DFT results

Task: estimate the r2SCAN + harmonic transition-state theory result for migration of the argon interstitial in tetragonal titanium trialuminide (I4/mmm) (in its stable configuration Ar displaces Al and occupies its site, in the direction of fastest diffusion, which lies in the (001) plane) (remark: not checked against measurements; the lowest interstitial has a host atom off its site, which may take a high barrier to reach; in the undisturbed crystal it would dissolve less, bind to vacancies much more strongly and perhaps move faster; one saddle of the network is mostly a move of host atoms, with an assumed prefactor; most of the impurity would be trapped at vacancies, so a measured diffusivity would be lower; reaching this path from the most stable site may cost more).
Answer: log₁₀[D(100 °C)/(m² s⁻¹)] -25.7, log₁₀[D(400 °C)/(m² s⁻¹)] -17.3, log₁₀[D(800 °C)/(m² s⁻¹)] -13.4, diffusion E_a (local Arrhenius slope, 400 °C) 1.40 eV and log10 of the diffusion pre-exponential factor D_0 (m²/s) at 400 °C -6.8